HfIrGa in Pnma
functional: r2SCAN
Vzz at the Hf nucleus: 9.88 ×10²¹ V/m²
quadrupole asymmetry parameter for hafnium: 0.26
absolute value of the nuclear quadrupole coupling constant of hafnium: 805 MHz
highest Hf NQR frequency: 171 MHz
Vzz at the Ga nucleus: 5.38 ×10²¹ V/m²
quadrupole asymmetry parameter for gallium: 0.87

La6N3SeS2 in C2/m
functional: r2SCAN
Vzz at the Se nucleus: 1.59 ×10²¹ V/m²
quadrupole asymmetry parameter for selenium: 0.05
Vzz at the S nucleus: 0.95 ×10²¹ V/m²
quadrupole asymmetry parameter for sulfur: 0.03
absolute value of the nuclear quadrupole coupling constant of sulfur: 1.59 MHz
highest S NQR frequency: 0.796 MHz

YAgAs2 in Pnma
functional: r2SCAN
Vzz at the Y nucleus: 4.39 ×10²¹ V/m²
quadrupole asymmetry parameter for yttrium: 0.15
Vzz at the Ag nucleus: 0.32 ×10²¹ V/m²
quadrupole asymmetry parameter for silver: 0.41

In2Au4K in I4/mcm
functional: r2SCAN
Vzz at the K nucleus: 3.52 ×10²¹ V/m²
quadrupole asymmetry parameter for potassium: 0.00
absolute value of the nuclear quadrupole coupling constant of potassium: 5.13 MHz
highest K NQR frequency: 2.56 MHz
Vzz at the In nucleus: -12.5 ×10²¹ V/m²
quadrupole asymmetry parameter for indium: 0.64

Sn2Au2La in P21/m
functional: r2SCAN
Vzz at the La nucleus: 2.92 ×10²¹ V/m²
quadrupole asymmetry parameter for lanthanum: 0.23
absolute value of the nuclear quadrupole coupling constant of lanthanum: 14.5 MHz
highest La NQR frequency: 3.10 MHz

Al4PtB in I41/amd
functional: r2SCAN
Vzz at the Al nucleus: 2.15 ×10²¹ V/m²
quadrupole asymmetry parameter for aluminum: 0.95
absolute value of the nuclear quadrupole coupling constant of aluminum: 7.62 MHz
highest Al NQR frequency: 2.03 MHz
Vzz at the B nucleus: 0.23 ×10²¹ V/m²
quadrupole asymmetry parameter for boron: 0.00

C18H26K2N2O4S4 in P-1
functional: r²SCAN+rVV10
Vzz at the K nucleus: 1.52 ×10²¹ V/m²
quadrupole asymmetry parameter for potassium: 0.17
absolute value of the nuclear quadrupole coupling constant of potassium: 2.22 MHz
highest K NQR frequency: 1.12 MHz
Vzz at the N nucleus: -8.60 ×10²¹ V/m²
quadrupole asymmetry parameter for nitrogen: 0.01

GaInZn in C2/m
functional: r2SCAN
Vzz at the Zn nucleus: -1.78 ×10²¹ V/m²
quadrupole asymmetry parameter for zinc: 0.04
absolute value of the nuclear quadrupole coupling constant of zinc: 5.26 MHz
highest Zn NQR frequency: 1.58 MHz
Vzz at the In nucleus: 9.09 ×10²¹ V/m²
quadrupole asymmetry parameter for indium: 0.93

Ni2YGe in R-3m
functional: r2SCAN
Vzz at the Ge nucleus: 11.5 ×10²¹ V/m²
quadrupole asymmetry parameter for germanium: 0.00
absolute value of the nuclear quadrupole coupling constant of germanium: 54.5 MHz
highest Ge NQR frequency: 9.09 MHz

Tc2EuO8 in P-3m1
functional: r²SCAN+rVV10
Vzz at the Tc nucleus: 4.83 ×10²¹ V/m²
quadrupole asymmetry parameter for technetium: 0.00
absolute value of the nuclear quadrupole coupling constant of technetium: 15.1 MHz
highest Tc NQR frequency: 2.51 MHz

Al3V4Y2N3 in C2/c
functional: r2SCAN
Vzz at the Y nucleus: 2.08 ×10²¹ V/m²
quadrupole asymmetry parameter for yttrium: 0.58

NaAgGeF6 in P-31c
functional: r2SCAN
Vzz at the Ge nucleus: 0.82 ×10²¹ V/m²
quadrupole asymmetry parameter for germanium: 0.00
absolute value of the nuclear quadrupole coupling constant of germanium: 3.89 MHz
highest Ge NQR frequency: 0.649 MHz
Vzz at the F nucleus: 13.7 ×10²¹ V/m²
quadrupole asymmetry parameter for fluorine: 0.19

rubidium tetrabromoaurate in P21/c
functional: r²SCAN+rVV10
Vzz at the Rb nucleus: -1.89 ×10²¹ V/m²
quadrupole asymmetry parameter for rubidium: 0.75
absolute value of the nuclear quadrupole coupling constant of rubidium: 6.09 MHz
highest Rb NQR frequency: 3.32 MHz

C13H22SSi2 in P-1
functional: r²SCAN+rVV10
Vzz at the S nucleus: -22.7 ×10²¹ V/m²
quadrupole asymmetry parameter for sulfur: 0.79
absolute value of the nuclear quadrupole coupling constant of sulfur: 38.0 MHz
highest S NQR frequency: 20.9 MHz

In2Pd2Ba7 in Cmmm
functional: r2SCAN
Vzz at the Pd nucleus: -4.40 ×10²¹ V/m²
quadrupole asymmetry parameter for palladium: 0.11
absolute value of the nuclear quadrupole coupling constant of palladium: 70.1 MHz
highest Pd NQR frequency: 21.0 MHz
Vzz at the In nucleus: 5.31 ×10²¹ V/m²
quadrupole asymmetry parameter for indium: 0.85

BeAg2SiSe4 in I-4
functional: r2SCAN
Vzz at the Be nucleus: 0.00 ×10²¹ V/m²
Vzz at the Si nucleus: -0.039 ×10²¹ V/m²
quadrupole asymmetry parameter for silicon: 0.00
Vzz at the Se nucleus: 24.6 ×10²¹ V/m²
quadrupole asymmetry parameter for selenium: 0.35

C14H10N2O4PtS4 in P-1
functional: r²SCAN+rVV10
Vzz at the N nucleus: 1.96 ×10²¹ V/m²
quadrupole asymmetry parameter for nitrogen: 0.63
absolute value of the nuclear quadrupole coupling constant of nitrogen: 0.969 MHz
highest N NQR frequency: 0.879 MHz

silver oxide in Ibam
functional: r2SCAN
Vzz at the O nucleus: 1.81 ×10²¹ V/m²
quadrupole asymmetry parameter for oxygen: 0.78
absolute value of the nuclear quadrupole coupling constant of oxygen: 1.12 MHz
highest O NQR frequency: 0.308 MHz

GaCaSrSi in Amm2
functional: r2SCAN
Vzz at the Sr nucleus: 0.63 ×10²¹ V/m²
quadrupole asymmetry parameter for strontium: 0.79
absolute value of the nuclear quadrupole coupling constant of strontium: 4.66 MHz
highest Sr NQR frequency: 0.736 MHz
Vzz at the Ca nucleus: -1.22 ×10²¹ V/m²
quadrupole asymmetry parameter for calcium: 0.14

Ho2SrS4 in Pnma
functional: r2SCAN
Vzz at the Sr nucleus: -0.056 ×10²¹ V/m²
quadrupole asymmetry parameter for strontium: 0.55
absolute value of the nuclear quadrupole coupling constant of strontium: 0.412 MHz
highest Sr NQR frequency: 0.067 MHz

BaPdZn in P63/mmc
functional: r2SCAN
Vzz at the Ba nucleus: -7.18 ×10²¹ V/m²
quadrupole asymmetry parameter for barium: 0.00
absolute value of the nuclear quadrupole coupling constant of barium: 41.0 MHz
highest Ba NQR frequency: 20.5 MHz
Vzz at the Pd nucleus: 6.29 ×10²¹ V/m²
quadrupole asymmetry parameter for palladium: 0.00

niobium arsenide in Pnma
functional: r2SCAN
Vzz at the Nb nucleus: 3.09 ×10²¹ V/m²
quadrupole asymmetry parameter for niobium: 0.79
absolute value of the nuclear quadrupole coupling constant of niobium: 23.9 MHz
highest Nb NQR frequency: 3.77 MHz
Vzz at the As nucleus: -6.32 ×10²¹ V/m²
quadrupole asymmetry parameter for arsenic: 0.68

Cs2H6TeO6Cl2 in P21/c
functional: r2SCAN
Vzz at the Cl nucleus: -1.96 ×10²¹ V/m²
quadrupole asymmetry parameter for chlorine: 0.61
absolute value of the nuclear quadrupole coupling constant of chlorine: 3.88 MHz
highest Cl NQR frequency: 2.05 MHz

Au2Cs6OBr2 in C2/m
functional: r²SCAN+rVV10
Vzz at the O nucleus: -0.91 ×10²¹ V/m²
quadrupole asymmetry parameter for oxygen: 0.08
absolute value of the nuclear quadrupole coupling constant of oxygen: 0.565 MHz
highest O NQR frequency: 0.169 MHz
Vzz at the Br nucleus: 1.25 ×10²¹ V/m²
quadrupole asymmetry parameter for bromine: 0.33